Calculated properties

1. molybdenum monocarbide (P6̄m2), Cr dissolved, Δμi ≤ 0 and vacancy E_f ≥ 0 as the only bounds on the rich limits, no limits from other compounds: optB86b-vdW on r²SCAN geometries (remark: the same calculation in r2SCAN missed its lab check) equilibrium Ea for Mo-vacancy-assisted diffusion from the ground-state site, Mo-rich 9.12 eV, equilibrium Ea for Mo-vacancy-assisted diffusion from the ground-state site, C-rich 8.67 eV
2. gaseous Zn(SiH3)2, name: bis(silyl)zinc: G0W0@ωB97X-D3(BJ)//ωB97X-D3(BJ) (remark: not checked against measurements) electron binding energy of occupied level 8, numbered downward from the highest with degenerate levels taken together 18.0 eV
3. reaction HfF4(g) → HfF4(s): RPBE//rev-vdW-DF2 (remark: this method missed its lab check, putting depositions too far uphill) ΔE_rxn (electronic) -0.54 eV, Gibbs free energy of reaction at 200 °C and 1 bar partial pressure of each gas 0.53 eV, Gibbs free energy of reaction at 300 °C and 1 bar partial pressure of each gas 0.74 eV, Gibbs free energy of reaction at 400 °C and 1 bar partial pressure of each gas 0.95 eV
4. hydroxylated α-Al₂O₃(11̄02) with 4.1 μ1-OH and 4.1 bridging OH per nm², ordered monolayer of the silanetriol C6H8O3Si (O-H* + R-Si(OH)3 → O-Si(OH)2R* + H2O, R = phenyl), coverage 4.11 molecules nm⁻², 2 per surface cell: r²SCAN+rVV10 on rev-vdW-DF2 geometries (remark: not checked against measurements; the silanes aren't cross-linked; protons moved, so the layer isn't quite the equation's product) grafting energy per molecule from the vapour onto the ungrafted surface (favourable when negative) -2.49 eV
5. non-crystalline HfO₂ layer over a non-crystalline In₃GaZn₂O₈ underlayer, Al on In's site with added H (charge +1; 0.6 Å into the amorphous In3GaZn2O8 from the interface; nearest its centre are O at 1.1 Å, Al at 1.3 Å and H at 1.3 Å) in a stack: PBEsol on HSE06 geometries (remark: atoms' shifts narrowly missed their lab check; one small model of the interface) initial-state O 1s BE with the defect minus that without it, for one atom 1.1 Å from the defect center -0.48 eV, initial-state O 1s BE with the defect minus that without it, for one atom 1.7 Å from the defect center -0.14 eV, initial-state O 1s BE with the defect minus that without it, for one atom 2.1 Å from the defect center -0.11 eV, initial-state O 1s BE with the defect minus that without it, for one atom 2.3 Å from the defect center 1.00 eV, initial-state Zn 2p BE with the defect minus that without it, for one atom 2.6 Å from the defect center 0.14 eV, initial-state In 3d BE with the defect minus that without it, for one atom 2.7 Å from the defect center 0.16 eV
6. Q³ α-cristobalite SiO₂(101) surface (4.9 SiOH nm⁻²), band of the Si-O stretch of OH bonded to Si (2 modes per cell) at the reacting site before the step O-Ru(C5H5)* + H2O → O-Ru(OH)* + CpH (earlier: RuCp2 binds at O-H and loses Cp as CpH), supercell cross-section 1.6 nm²: rev-vdW-DF2 (remark: such values missed their lab check in r2SCAN+rVV10) intensity-weighted harmonic frequency ΣI_iω_i/ΣI_i 891 cm⁻¹
7. O interstitial near where Al₂O₃ meets the (0001) face of GaN, 0.0 Å into the GaN from interface 2, the N face, (000-1), of GaN against Al2O3, bonded to 3 Ga at charge +2, bonded to 3 Al at charge -2, Fermi level at the VBM of GaN, against O2 molecules: HSE (remark: one site in one model; not converged with the cell's size; not checked against measurements) formation energy for a defect charge of -1 3.17 eV
8. Al adatom on bare RuO₂(110): transition-state theory on r²SCAN+rVV10 with rev-vdW-DF2's prefactor (remark: this method missed its lab check on barriers; the slab's magnetism may be an artefact) k_hop,2 per path, second-easiest direction (T = 25 °C) 2.8e-17 s⁻¹, k_hop,2 per path, second-easiest direction (T = 100 °C) 2.7e-11 s⁻¹, k_hop,2 per path, second-easiest direction (T = 250 °C) 0.00018 s⁻¹, k_hop,2 per path, second-easiest direction (T = 400 °C) 1.1 s⁻¹
9. C on Hf's site near the interface of monoclinic HfO2(001) on amorphous SiO2, 0.4 Å into monoclinic HfO₂ from interface 2, site bonded to 7 O: HSE (remark: one site in one model) net spin moment, q = -1 1 Bohr magnetons, d_min of the C atom (bond to O, q = -1) 1.237 Å, IAO charge on the carbon atom (q = -1) 0.78 e, maximum Hirshfeld spin moment on a single atom (Hf), charge state -1 0.44 Bohr magnetons
10. layered hexagonal Zn₀.₆₇Mg₀.₃₃O with Zr donors on 2.08% of the cation sublattice and compensating metal-site vacancies on 2.08% of it, flat layers imposed, σ = 0, single SQS configuration, Zn₃₀Mg₁₆ZrO₄₈: HSE06 on r²SCAN+rVV10 geometries (remark: not checked against measurements) ΔE relative to wurtzite 38.9 meV per formula unit
11. otherwise H-covered Si0.5Ge0.5(001)-2×1, band of the antisymmetric Ge-H stretch of GeH3 bonded to Si (4 modes per cell) at the reacting site after the step Ge2H6(g) → GeH3* + GeH3* (at the two atoms of one dimer (bare Si and bare Si)), 2.5 nm² cell: r²SCAN+rVV10 (remark: the product may have lower forms) harmonic vibrational frequency of the band's lowest mode 2132 cm⁻¹, highest harmonic frequency in the band 2142 cm⁻¹
12. gaseous SeMePh⁺, doublet, cation of: methyl(phenyl)selenium: ωB97X-D3(BJ) shortest distance from the central selenium atom to a ligand carbon atom 1.833 Å, center-to-ligand d_max(Se–C) 1.919 Å, angle between two Se–C bonds 104 deg